GaInTe₅ (space group I-4, #82); r²SCAN; calculated energy band gap 1.1 eV
MoS₂Se₂Sn (space group Pm, #6); LDA; density of states N(E) averaged over approximately E_F ± 0.4 eV 0.344 states/eV per atom
AlAs₂Ga₂Sb(11-20) surface (space group P3m1, #156), 4.1 Å film; r²SCAN; surface energy per unit area 0.5 J/m2
InO₇Si₂Y (space group C2, #5); SCAN; CBM effective mass 0.47 m_e
B20 OsSi(001) surface, 4.7 Å film; HSEsol; calculated energy band gap 0.0 eV [observed: bulk OsSi (cubic, P213): band gap 0.34 eV]
PbF4 (space group I4/mmm), sheet, 3 layers; r²SCAN+rVV10; CBM effective mass 0.75 m_e
ordered CdS₀.₇₅Se₀.₂₅(010) surface (space group Cm, #8), 4.2 Å film; GGA-PBE; surface energy per unit area 0.2 J/m2
zinc-blende CdSe(110) surface (space group F-43m, #216), 6.6 Å film; GGA-PBEsol (remark: doubtful: it includes the strain energy of another functional's geometry); surface energy per unit area 0.4 J/m2
beta-Cl₄Th, neutral Th monovacancy (V_Th), 30-atom cell, Cl-rich; SCAN (remark: doubtful: it includes the strain energy of another functional's geometry); energy of formation 1.0 eV
CNTi₂ (space group R-3m, #166); GGA-PBEsol; volume 10 Å3/atom
Si4H, sheet; HSE06@PBE; calculated lowest direct bandgap 2.461 eV
ZrP2 (space group Pnma), (010) surface, 5.2 Å film; GGA-PBEsol; mean nearest-neighbour (NN) spacing 2.341 Å; distance between the top and bottom atomic planes of the slab 3.885 Å; min. internuclear distance 2.196 Å
L10 NiFe (space group P4/mmm), (110) surface, 10.7 Å film; CHGNet 0.3.0 (machine-learned potential); surface energy per unit area 1.4 J/m2
tetragonal O₃PbTi, Pb-site Sb (Sb_Pb), 25% Sb; GGA-PBE; cell spin magnetic moment 1.001 Bohr magnetons; maximum local spin moment 0.240 Bohr magnetons
Pb₃Pt₄SnTi₄ (space group P-43m, #215); MACE-MPA-0 (machine-learned potential); volume 21 Å3/atom
tetragonal O₄SrW, O-site P (P_O), 1 in 16; HSE06@PBE; calculated largest energy gap near the Fermi level 1.831 eV; calculated HOMO-LUMO gap 1.366 eV; cell spin magnetic moment 1 Bohr magnetons; maximum local spin moment 0.260 Bohr magnetons